DFT results

Ge (001) surface, 18.7 Å thick hydrogen-passivated film by DFT (PBE) → conduction band minimum below the vacuum level 4.11 eV
rock salt PbS (001) surface, 14.8 Å thick by DFT-LDA (remark: doubtful: it includes the strain energy of another functional's geometry) → surface formation energy 0.33 J/m2
Zr3TiPd4Sn4 [P-43m] by DFT (PBEsol) → polycrystalline longitudinal sound velocity 5.057 km s⁻¹, aggregate shear-wave velocity VS 2.680 km s⁻¹, Debye temperature from elastic constants 325.6 K
As1 B2 Ga1 N2 [Cm, No. 8] by DFT-LDA (remark: doubtful: the gap is so narrow that the bands may be crossed or inverted) → calculated direct band gap 0.900 eV
Nb1 O8 Sc2 Ta1 [I-4, No. 82] by DFT (PBE) (remark: doubtful: the cell and its end members may not have kept one structure) → excess enthalpy over a mechanical mixture of I41/a ScTaO4 and I41/a ScNbO4 0.268 meV atom⁻¹
Ce1 Ru2 Si2 [I4/mmm, No. 139] by DFT (PBE) → maximum local spin moment 0.441 μB
Cs3 Cu1 S1 [P63/mmc, No. 194] by DFT (PBEsol) → me* 0.56 mₑ
Al3 As1 In3 Sb5 [Pmm2, No. 25], neutral antimony vacancy (site 1 of 5), vs. pure elements, 24 atoms/cell by r²SCAN+D3(BJ) (remark: doubtful: it includes the strain energy of another functional's geometry) → E_f 3.16 eV
AlAs, (110) film, about 8 Å thick, with P for the outermost As by DFT (PBEsol) → conduction band minimum below the vacuum level 4.42 eV
Al3 As2 In2 P3 (11-20) surface [R3m, No. 160], 4.0 Å thick by DFT (PBEsol) → mean nearest-neighbour distance 2.368 Å, separation of the film's two opposite outermost atomic planes 2.607 Å, smallest interatomic separation 2.296 Å
TiSnSe4 [Pmn21], sheet, 1 layer by optB88-vdW → work function 5.97 eV
As1 Ga1 (110) surface, 10.1 Å thick by PBE+D3(BJ) → conduction band minimum below the vacuum level 4.11 eV; vs expt.: electron affinity 4 eV ((110) face, disordered oxygen-covered surface, in UHV)